{"compound": "hexagonal BN", "system": "boron-on-nitrogen antisite adjacent to oxygen substituting for nitrogen, at the measured lattice, charge 0, spin 1/2, about C1 symmetry, nucleus: B with 2 N at 1.45 Å and 1 B at 1.58 Å, 1.58 Å from the atom with the most spin", "method": "DD-PBE0 on HSE06 geometries", "isotropic component of the boron-11 hyperfine interaction [MHz]": -15.1, "axial part b of the boron-11 hyperfine tensor (where A∥ = a + 2b) [MHz]": 4.05, "nuclear quadrupole coupling constant of ¹¹B [MHz]": 4.48, "Voronoi atomic spin population ρ [electrons]": 0.073}